Simulation summary

At the DFT (PBE) level, monoclinic Li2O3Zr (-0.5% biaxial strain in the (001) plane) shows a maximum distance from Li to its first-shell neighbors of 2.420 Å and an ε_zz (z normal to the (001) plane) of 0.206 %.